With r2SCAN+U+rVV10, we obtain for Fe2SnCl8 (#12) a V/N of 27.9 Å3/atom.